According to r²SCAN+U, K3TiF6 (P-1) has a number of 3p electrons per potassium atom in filled states of 6.0, an occupied K 3p band center relative to the valence band maximum of -14.04 eV, a number of 3d electrons per titanium atom in filled states of 2.0, an occupied Ti 3d band center relative to the valence band maximum of -3.67 eV, a number of 2p electrons per fluorine atom in filled states of 5.7 and an occupied F 2p band center relative to the valence band maximum of -5.57 eV.